Sc4C3 (I-43d, No. 220), fluorine substitutional on carbon, 1 in 12
functional: N12
remark: doubtful: a missing or small moment may come from starting with too little spin, or none
net spin moment of the cell: 0.082 μB
largest spin moment on one atom: 0.006 μB

CoPTe(100) (Pmn21, No. 31), 7.2 Å film
functional: r²SCAN
work function: 4.82 eV

Bi2AgSbTe4 (I4/mmm, No. 139)
functional: HSE
volume: 31.0 Å³/atom

AgK4Cl5(100) (I4, No. 79), 19.1 Å film
functional: HSE
mean distance to the nearest neighbour: 2.885 Å
distance between the film's outermost nuclei: 18.79 Å
shortest distance between two atoms: 2.599 Å